Computed values

r2SCAN gives C on O's site in bixbyite In2O3 in Ia-3 (charge +4, C relaxed off the site, like an interstitial beside a vacancy) (remark: rough, as an atom is too loosely held to be harmonic) a stretching constant k(C–O) for the nearest O among atoms neighboring C or its starting site of 39.2 eV/Å², a longitudinal force constant between C and the 2nd nearest of the O atoms neighboring it or its starting site of 34.6 eV/Å², a stretching constant k(C–In) for the nearest In among atoms neighboring C or its starting site of 7.0 eV/Å², a longitudinal force constant between C and the 2nd nearest of the In atoms neighboring it or its starting site of 4.7 eV/Å², a C–In stretching force constant for the 3rd nearest In among the neighbors of C and of its initial site of 3.2 eV/Å² and a radial force constant for the 4th shortest C–In contact (counting In atoms neighbouring C or its unrelaxed site) of -0.1 eV/Å².